a-InGaZnO4 obtained at a quenching rate of 270 K ps⁻¹, O atom (bonded to 1 In, 2 Ga and 1 Zn; 2.78 Å from the defect) at interstitial H (charge +1; as a hydroxyl; nearest metals Ga at 2.4 Å, Ga at 2.6 Å, In at 2.7 Å, In at 2.8 Å and Ga at 2.9 Å); r2SCAN meta-GGA (remark: such values missed their lab check; a learned potential made the glass); ¹⁷O QCC (C_Q): 2.63 MHz; asymmetry parameter η of the electric field gradient tensor: 0.50
one Ir atom on free-standing monolayer 1H-WSe2 with one W vacancy; r2SCAN+rVV10 (remark: not checked against measurements; leaving the opening costs more); activation energy for penetration of the sheet from its lowest-energy site: 4.52 eV
freestanding ZrO2 membrane with (111) faces and 8 cation layers, derived from the polar oIII polymorph (Pca2_1), polar axis c, with 4 H2O taken up on each face per 46 Å² cell; LDA on r2SCAN+rVV10 geometries (remark: not checked against measurements; some molecules are loosely bound and turn easily; sensitive to the arrangement of H); vacuum level offset ΔE_vac (positive polar face minus negative polar face): -3.99 eV
reaction Me-amd* + O* → CH3NC(CH3)NCH2* + OH* on Ir(111), Me-amd: N,N'-dimethylacetamidinate; rev-vdW-DF2 (remark: this method missed its lab check); activation energy relative to the separately adsorbed reactants: 1.26 eV
molybdenum silicide Mo3Si (space group Pm-3n), molybdenum-on-silicon antisite; PBEsol + dilute-defect thermodynamics with r2SCAN vibrations (remark: not checked against measurements); log10 ceq (per lattice site) at 400 °C, stoichiometric composition: -11.9; log₁₀ of the thermal-equilibrium defect concentration per lattice site at 400 °C for an 0.2 at.% Mo excess: -2.7; log₁₀ of the thermal-equilibrium defect concentration per lattice site at 400 °C for an 0.2 at.% Si excess: -21.1
isolated neutral Nb–Sb atom pair, lowest electronic state found, spin-unrestricted; scalar-relativistic r2SCAN; number of spin-up minus spin-down electrons with the atoms 1.4 Å apart: 2; number of spin-up minus spin-down electrons with the atoms 1.5 Å apart: 4; number of spin-up minus spin-down electrons with the atoms 1.6 Å apart: 4; number of spin-up minus spin-down electrons with the atoms 1.8 Å apart: 4; number of spin-up minus spin-down electrons with the atoms 2 Å apart: 2; number of spin-up minus spin-down electrons with the atoms 2.2 Å apart: 2
α-Al2O3 (space group R-3c), C on Al's site next to a vacancy of O, charge +1; r2SCAN meta-GGA (remark: such values missed their lab check, which had only other elements); ΔEB(Al 2p) w.r.t. perfect bulk (initial-state approx., 1 atom, 2.4 Å from defect center): 0.89 eV; initial-state Al 2p core-level binding-energy shift relative to the perfect crystal (single atom 2.5 Å from the defect center, lower value of the 2 inequivalent sites at that distance): 0.29 eV; initial-state Al 2p core-level binding energy shift relative to the pristine crystal for an atom 2.5 Å from the defect center (higher value of 2 inequivalent site types at that distance): 0.67 eV
β-phase Si3N4(0001) at coverages of 6.0 NH2 nm⁻² and 6.0 NH nm⁻², reaction N-H* + AlMe2(OiPr) → N-AlMe2* + iPrOH (first ligand exchange), 1.50 nm² cell; r2SCAN+rVV10; E_HOMO (slab, vs. vacuum, after reaction, any gas product removed): -4.43 eV; energy of the slab's lowest unoccupied state relative to the vacuum level after reaction and removal of any gas-phase product: -0.80 eV; shift in the cell's dipole toward the vacuum after the step and purge of any gaseous product, referenced to the pre-step surface: -0.15 e Å
the reaction H2O* + Cl* → HCl* + OH* on Si-terminated NbSi2(10-12); harmonic transition-state theory on rev-vdW-DF2 (remark: this method missed its lab check on barriers); log10 of the forward rate constant in s⁻¹ at 200 °C, per site at unit coverages: 6.5; log10 of the forward rate constant in s⁻¹ at 300 °C, per site at unit coverages: 7.3; log10 of the forward rate constant in s⁻¹ at 400 °C, per site at unit coverages: 7.9; log10 of the reverse rate coefficient in s⁻¹ per surface site at 300 °C, for unit coverages of the reacting species: 9.9
ZrO2, tetragonal, S.G. P42/nmc, 12.5% of cation sites occupied by Ce, clamped to the polar phase's (001) plane at -2% biaxial strain, in its own lowest orientation, one quasi-random Zr28Ce4O64 cell; r2SCAN meta-GGA (remark: the same calculation in r2SCAN+rVV10 missed its lab check); mean static relative permittivity at constant strain: 50.0; static relative permittivity perpendicular to the film (constant strain, fourfold axis normal to the film): 20.5; lowest principal low-frequency permittivity at constant strain, electronic plus ionic: 20.5; second-largest principal static permittivity at constant strain: 56.5; largest principal low-frequency dielectric constant, clamped (fixed strain): 73.1
isolated neutral Y–Cs atom pair, lowest electronic state found; scalar-relativistic r2SCAN; energy separation of the two lowest-lying electronic configurations found at an internuclear distance of 2 Å: 0.15 eV; energy separation of the two lowest-lying electronic configurations found at an internuclear distance of 2.2 Å: 0.36 eV; energy separation of the two lowest-lying electronic configurations found at an internuclear distance of 2.4 Å: 0.44 eV; energy separation of the two lowest-lying electronic configurations found at an internuclear distance of 2.6 Å: 0.57 eV; energy separation of the two lowest-lying electronic configurations found at an internuclear distance of 2.8 Å: 0.54 eV; energy separation of the two lowest-lying electronic configurations found at an internuclear distance of 3 Å: 0.48 eV
O-enriched TiN(001)/monoclinic HfO2(010)/TiN(001) heterostructure (O excess of 7.5 nm⁻²), O atom (bonded to 3 Hf at 2.04 to 2.11 Å; 2.5 Å from the defect's centre; 4.0 Å into the monoclinic HfO2(010) from the electrode's outer plane) at F on O's site (1.6 Å into the monoclinic HfO2(010) from the electrode's outer plane) in a stack; r2SCAN meta-GGA (remark: one small model of the interface); ground-state Bader charge of O: -1.33 e; occupancy gain of the atom carrying the core hole (states within about ±1 eV of EF): 0.00